Q: What does r²SCAN+D3(BJ) give for Cl substituting for Se (site 2 of 8) in Pt5Se8Te2 (P3m1) (1 in 32)?
A: The lattice constant a is 3.802 Å, the lattice constant c is 25.75 Å, the mean dopant–neighbour distance over the 3 closest atoms is 2.593 Å and the ΔV_atom/V_atom is 0.444 %.

Task: estimate the DFT (r2SCAN) result for the point defect Ge_{Sb} (site 3 of 3) in monoclinic Al1 As1 Ga2 Sb2 (P2, No. 3) (sublattice concentration 1/8).
Answer: lattice constant a 5.933 Å, b-axis lattice constant 5.945 Å, lattice constant c 9.433 Å, mean dopant–neighbour distance over the 4 closest atoms 2.448 Å and ΔV_atom/V_atom -1.866 %

Task: estimate the DFT (r2SCAN) result for the point defect Li_{Ga} (site 1 of 3) in tetragonal Ga4 Ir3 Pt1 Sr2 (P4̄m2, No. 115) (sublattice concentration 1/16).
Answer: lattice constant a 4.288 Å, lattice constant c 10.36 Å, mean dopant–neighbour distance over the 4 closest atoms 2.603 Å and ΔV_atom/V_atom -0.239 %

Q: What does DFT (r2SCAN) give for the point defect Ga_{Zr} in AlB2-type ZrB₂ (sublattice concentration 1/8)?
A: The lattice constant a is 3.135 Å, the lattice constant c is 3.590 Å, the mean dopant–neighbour distance over the 12 closest atoms is 2.556 Å and the ΔV_atom/V_atom is -0.946 %.